Computed values

Si on Ta's site in amorphous Ni50Ta50 (mean over sites) was studied in PBEsol on r²SCAN geometries (remark: not checked against measurements; a learned potential made the glass; only 2 sites gave a value; sites were chosen for an easy hop of the host's atom), where its barrier to hop into a neighbouring Ta vacancy equals 0.50 eV.
Within r²SCAN, substitutional zinc on an tantalum site in a-TaB2 (averaged over the different sites) (remark: not checked against measurements; a learned potential made the glass; some hops end in hardly any well; only 2 sites gave a value; sites were chosen for an easy hop of the host's atom) is found to have a barrier to hop into a neighbouring Ta vacancy of 0.32 eV.
Within r²SCAN, substitutional antimony on an tantalum site in a-Ta4N5 (averaged over the different sites) (remark: not checked against measurements; a learned potential made the glass; other atoms move most in some hops; some hops don't start from their lowest state; sites were chosen for an easy hop of the host's atom) is found to have a barrier to hop into a neighbouring Ta vacancy of 0.84 eV.
Within RPBE on r²SCAN geometries, substitutional indium on an tantalum site in a-TaC (averaged over the different sites) (remark: not checked against measurements; a learned potential made the glass; other atoms move most in some hops; some hops don't start from their lowest state; only 2 sites gave a value; sites were chosen for an easy hop of the host's atom) is found to have a barrier to hop into a neighbouring Ta vacancy of 0.43 eV.
Within PBEsol on r²SCAN geometries, substitutional antimony on an tantalum site in a-Ta39Al14N47 (averaged over the different sites) (remark: not checked against measurements; a learned potential made the glass; some hops don't start from their lowest state; sites were chosen for an easy hop of the host's atom) is found to have a barrier to hop into a neighbouring Ta vacancy of 0.97 eV.